First-principles data

PBE0-D3(BJ) predicts that gaseous RhI3 has a coordination bond length Rh-I, central atom to ligand of 2.460 angstrom, an intrinsic atomic orbital charge on the central Rh of 0.32 e and a Bader charge of the central Rh atom of 0.25 e. PBE0-D3(BJ) predicts that gaseous RhI2 (remark: a ground state's spin is unsure) has a coordination bond length Rh-I, central atom to ligand of 2.516 angstrom, an intrinsic atomic orbital charge on the central Rh of 0.63 e and a Bader charge of the central Rh atom of 0.57 e.